DFT results

According to HSE06, Rb2HgF4 (space group R3m) has a formation energy of -2.22 eV/atom.
At the r2SCAN level, hexagonal SrAlSbTe4 (space group P63mc) shows a formation energy of -0.74 eV/atom.
At the PBE level, orthorhombic K3BO3 (space group Cmcm) shows a formation energy of -1.89 eV/atom.
According to r2SCAN, tetragonal CsCr2As2 (space group I4/mmm) has a formation energy of -0.48 eV/atom.
At the r2SCAN level, Mn6Be7 (space group I4/mmm) shows a formation energy of -0.12 eV/atom.
According to HSE06, NaLuO2 (space group R3m) has a formation energy of -2.85 eV/atom.
According to r2SCAN, cubic Nb3Fe3C (space group Fd-3m) has a formation energy of -0.26 eV/atom.
According to r2SCAN+rVV10, tetragonal HgSe (space group P42/m) has a formation energy of -0.20 eV/atom. Experiment gives HgSe (F-43m) a formation enthalpy of -10.4 kcal/mol (298 K).
According to PBE, KGdRu4Ge4 (space group P4/mmm) has a formation energy of -0.36 eV/atom.
According to r2SCAN+rVV10, monoclinic NiCrVO5 (space group C2/c) has a formation energy of -2.18 eV/atom.
At the r2SCAN level, Cs2Pt (space group Pnma) shows a formation energy of -0.12 eV/atom.
At the r2SCAN+rVV10 level, rhombohedral Cs3Zn4Sb5O18 (space group R32) shows a formation energy of -1.70 eV/atom.
At the r2SCAN level, trigonal Eu2MgF6 (space group P-3m1) shows a formation energy of -3.95 eV/atom.
According to r2SCAN, rhombohedral Sr4Co2Fe2O11 (space group R-3m) has a formation energy of -2.19 eV/atom.
At the r2SCAN level, Li4Co5O10 (space group C2/m) shows a formation energy of -1.66 eV/atom.
According to r2SCAN+D4, monoclinic Cd(OH)2·H2O (space group Cm) has a formation energy of -1.11 eV/atom.